Simulation summary

According to r2SCAN+rVV10, the reaction Zn-O-H* + Ti(OMe)4 → Zn-O-Ti(OMe)3* + MeOH (next cycle's ligand exchange; following O-H* + ZnMe2 → O-ZnMe* + CH4 and then O-ZnMe* + H2O → O-Zn(OH)* + CH4; the grafted Zn is bonded to one O and one OH of the surface) on (101)-oriented alpha-cristobalite SiO2 with a silanol number of 4.9 OH/nm2 (all single silanols) (1.63 nm² supercell) has a saddle-point distance R(H···O) of the bond formed in the reaction of 1.24 angstrom, a saddle-point distance R(Ti···O) of the bond formed in the reaction of 1.93 angstrom, a TS bond length of the scissile O-H bond of 1.19 angstrom, a TS bond length of the scissile Ti-O bond of 2.04 angstrom and a lower limit for the imaginary reaction-coordinate frequency of the activated complex of 1000 cm⁻¹.